First-principles data

compound; system; theory; remark; initial-state In 1s binding-energy shift (relative to its element's mean in the defect-free film) [eV]; initial-state In 1s binding-energy shift (relative to the same atom without the defect) [eV]
amorphous multicomponent oxide with In, Ga and Zn cations in a mole ratio of 4:1:1; "In atom (bonded to 6 O; 2.82 Å from the defect) at interstitial H (charge +1; as a hydroxyl; nearest metals Zn at 2.4 Å, Ga at 2.5 Å, In at 2.6 Å, In at 2.8 Å and In at 2.9 Å)"; DFT (r2SCAN); "not checked against measurements; a learned potential made the glass; without the cell's charged background, about 0.2 eV higher per unit of positive charge; with the core hole its sign may differ"; 0.50; 0.21